DFT results

LaNiC2 [Amm2, no. 38], C-site Si, on 1 of 16 sublattice sites by GGA-PBE -> unit-cell edge length a 3.974 Å, cell length b 4.648 Å, unit cell dimension c 6.307 Å, mean distance between the dopant and the closest atom 1.763 Å, change in average atomic volume 3.855 %
MgPd, (110) slab, roughly 9 angstroms thick by GGA-PBE -> E_vac − EF 4.1 eV
Sn3GeSe8 [P-3m1, no. 164] by HSE03 -> calculated Eg (direct) 0.804 eV
PbTi3O8 [Cmmm, no. 65], neutral O vacancy defect (next to 1 Pb and 2 Ti), 24 atoms/cell by r²SCAN -> calculated largest spacing between adjacent energy levels near the Fermi level 1.975 eV, calculated gap between the highest occupied and lowest unoccupied levels 1.975 eV
Sn2PtS2Se4 [Cm, no. 8], 2D sheet, 2-layer stack by PBE0@PBE (remark: doubtful) -> ionization potential 6.6 eV
Sn4S3O, 2D sheet by SevenNet-0 (machine-learned potential) -> enthalpy of formation -0.6 eV/atom
(11-20) CuBi surface [P6_3/mmc, no. 194], 4.3 Å thick film by PBE+D3 (remark: doubtful) -> E_vac − EF 4.0 eV
HfSeTe [P3m1], sheet, 4 layers by PBE+D3(BJ) -> ⟨dNN⟩ 2.736 Å, thickness excluding van der Waals radii 22.53 Å, average spacing between adjacent layers 6.383 Å
HfMoN2 [P-6m2, no. 187] by GGA-PBEsol -> density of states within about 0.4 eV of the Fermi energy 0.544 states/eV per atom
CuSnAs2 [I-42d], (110) surface, 4.1 Å film by RPBE -> E_vac − EF 4.9 eV
MnFe3 [P4/mmm, no. 123] by GGA-PBEsol -> unit-cell edge length a 3.964 Å, unit cell dimension c 2.766 Å, ρ 8.500 g/cc, ⟨dNN⟩ 2.417 Å, average bond length from Fe to its 8 closest atoms 2.417 Å
(001) Ni2Cu3 surface [C2/m, no. 12], 4.0 Å thick film by r2SCAN+rVV10 (remark: doubtful: it includes the strain energy of another functional's geometry) -> specific surface energy 2.8 J/m^2
Ga3Al2PAs4 [R3m], (11-20) surface, 4.0 Å film by GGA-PBE -> ionization potential 5.5 eV
(001) rutile VO2 surface, 4.2 Å thick film by r²SCAN (remark: doubtful: the gap is so narrow that the bands may be crossed or inverted) -> calculated bandgap 0.1 eV [experimental value: bulk VO2 (phase not stated): band gap = 0.67 eV (semiconducting state, below transition)]
ZnCdS2 [P-4m2] by GGA-PBEsol -> GH 24.09 GPa, VRH Young's modulus 64.83 GPa, CdS–ZnS mixing energy (F-43m endmembers as reference) 16.12 meV per atom, Poisson's ratio (Voigt–Reuss–Hill average) 0.345, longitudinal wave velocity of the polycrystalline aggregate 4.708 km s⁻¹, polycrystalline shear wave velocity 2.288 km s⁻¹
(11-20) θ-TaN surface [P-6m2, no. 187], 8.9 Å thick film by DFT-LDA (remark: doubtful: it includes the strain energy of another functional's geometry) -> specific surface energy 3.6 J/m^2